Simulation summary

DD-PBE0 on HSE06 geometries gives a zinc–silicon defect pair (Zn(Al)–Si(Al)) in wurtzite aluminum nitride [P6₃mc] (charge +1, spin 1/2, about C1 symmetry, nucleus: N with 3 Al at 1.85 to 1.89 Å and 1 Zn at 1.95 Å, 3.28 Å from the atom with the most spin) an a_iso(¹⁴N) of 2.83 MHz, a nitrogen-14 anisotropic hyperfine parameter (A∥ − a)/2 of 3.77 MHz, a CQ(¹⁴N) of 1.16 MHz and a spin density integrated over the atom's Voronoi cell of 0.070 electrons.